Simulation summary

Q: What does DFT (PBEsol) give for Co₆CuAg in Pmm2?
A: The alloy formation enthalpy from the Pmmn parent compounds Co₃Ag and Co₃Cu is 13.78 meV/atom, the ν_VRH is 0.326, the aggregate compressional wave velocity V_P is 5.661 km/s, the transverse elastic wave velocity in the polycrystal is 2.875 km/s and the Debye temperature Θ_D from the average sound velocity is 426.9 K.